Crystal & Space group & System & Theory & Remark & Result \\
\hline
Mg$_6$SeTe$_5$ & P$\bar{3}$m1, trigonal & - & GGA-PBEsol & - & mean electron effective mass 0.22 electron masses \\
SnSiO$_4$ & Cmmm, orthorhombic & - & r2SCAN+rVV10 & doubtful: it includes the strain energy of another functional's geometry & formation energy -2.35 eV per atom \\
ZrCrN$_2$ & P4/mmm, tetragonal & at the lattice parameters of ZrTiN$_2$ & GGA-PBEsol & - & density of states within about 0.2 eV of the Fermi level 0.361 states/eV per atom; mean Fermi velocity 5.690 10⁵ m/s; spin polarisation near the Fermi level 21.00 %; largest spin moment on one atom 2.725 μB \\
CdSnSb2 & R3m & -3% biaxial strain in the (0001) plane & SevenNet-l3i5 (machine-learned potential) & - & volume 35.4 Å³ per atom \\